Computed values

compound; symmetry; case; functional; formation enthalpy [eV]
Mg2MnGaN4; Pmn2_1; neutral Ga-on-Mn antisite, 32-atom supercell, elemental reference states; r2SCAN+rVV10; 1.38
NbMn4In; F-43m; neutral vacant Nb site, 24-atom supercell, elemental reference states; PBEsol; 4.21
NbNi4Al5; P4/mmm; neutral vacant Nb site, 40-atom supercell, elemental reference states; PBEsol; 1.78
Y8Si3Te3Se; R-3m; neutral vacant Y site (6-fold site), 30-atom supercell, elemental reference states; PBEsol; 4.39